Computed values

[r2SCAN+rVV10] acetic acid adsorbed on fluorinated α-Al2O3(1-102), with 8.2 terminal F and 8.2 bridging F per nm², coverage 0.82 per nm², intact (remark: the surface is metastable, as it has a lower form; a bond of the surface opens): shortest adsorbate–surface O–Al distance = 1.76 angstrom, min. d(H···F), H-bond with the adsorbed molecule's O-H as the donor = 1.61 angstrom, largest change in carbon-oxygen bond length on adsorption = -0.071 angstrom, largest change in oxygen-hydrogen bond length on adsorption = 0.029 angstrom, largest-magnitude change in C-C bond length on adsorption (signed) = -0.025 angstrom